DFT results

With PET-OMat-S (machine-learned potential), we obtain for hexagonal Ni<sub>2</sub>Cu<sub>2</sub>InSn (P-6m2) a bulk modulus of 121 GPa. With v2-sregTM, we obtain for rhombohedral BaAgCl<sub>6</sub> (R-3m) a density of states within about 0.2 eV of the Fermi level of 0.353 states/eV per atom. With GGA-PBEsol, we obtain for trigonal KMnVF<sub>6</sub> (P312) (-3% biaxial strain in the (0001) plane, other dimensions held) a largest spin moment on one atom of 4.504 μB, an energy relative to the unstrained cell of 10.29 meV/atom and a mean in-plane stress, positive in tension of -3.545 GPa. Calculations on trigonal ordered Hf<sub>0.75</sub>Ti<sub>0.25</sub>Pd<sub>3</sub> (P-3m1) with r²SCAN yield an energy of formation of -0.8 eV/atom. With SCAN0, we obtain for monoclinic C<sub>4</sub>H<sub>10</sub>N<sub>4</sub>O<sub>2</sub> (P2<sub>1</sub>/c) (+5.4% shear strain between [010] and [001]) a theoretical smallest direct gap of 6.808 eV. With HSE, we obtain for orthorhombic Sr<sub>2</sub>Cu<sub>3</sub>O<sub>5</sub> (Cmmm) (+0.8% uniaxial strain along [100]) a volume of 13 Å³/atom. With r²SCAN, we obtain for tetragonal Zr<sub>5</sub>Cu<sub>2</sub>In (I4/mmm) a volume of 20 Å³/atom. With MS-PBEl, we obtain for HfSnPt3Se10 (P3m1) (remark: doubtful: it includes the strain energy of another functional's geometry) an energy of formation of -0.5 eV/atom. Calculations on rhombohedral Bi<sub>4</sub>Te<sub>3</sub> (R-3m) (on the lattice of Sb4Te3) with rev-vdW-DF2 yield a theoretical band gap of 0.0 eV. Calculations on tetragonal K<sub>2</sub>ScH<sub>5</sub> (P4/mmm) with HSE yield an elastic constant C33 of 60.55 GPa, an elastic constant C44 of 5.67 GPa, a Poisson's ratio (Hill average) of 0.261, a longitudinal speed of sound in a polycrystal of 4.452 km/s, a transverse speed of sound in a polycrystal of 2.531 km/s and an elastic Debye temperature of 310.1 K. In the lab, unstrained Ca3V2O8 (R3c) shows an optical gap of 3.5 eV (fundamental absorption boundary, optical absorption). Calculations on monoclinic calcium orthovanadate (C2/m) (-1.5% uniaxial strain along [010]) with GW (G0W0@r²SCAN) yield a theoretical smallest direct gap of 6.008 eV. With GGA-PBEsol, we obtain for orthorhombic ordered YGa<sub>2</sub>Sc<sub>0.5</sub>Al<sub>0.5</sub>N<sub>4</sub> (Amm2) an onset of strong absorption (10 per μm) of 3.146 eV, a reflectance at 589 nm of 24.19 %, a refractive index at 589 nm of 2.934, an extinction coefficient at 589 nm of 0.061, a refractive index at 193 nm of 2.033 and an extinction coefficient at 193 nm of 1.992. Calculations on Hf<sub>2</sub>TlC MAX phase (-1.5% uniaxial strain along [0001]) with LDA yield a density of states within about 0.2 eV of the Fermi level of 0.258 states/eV per atom. With r²SCAN, we obtain for K3NbSe2Te2 (Fmm2) a volume of 37 Å³/atom. With r²SCAN, we obtain for orthorhombic HZnOF (Pmn2<sub>1</sub>) an energy of formation of -1.8 eV/atom. With HSE, we obtain for cubic YGa<sub>12</sub> (Fm-3m) (remark: doubtful: it includes the strain energy of another functional's geometry) an energy of formation of 0.0 eV/atom.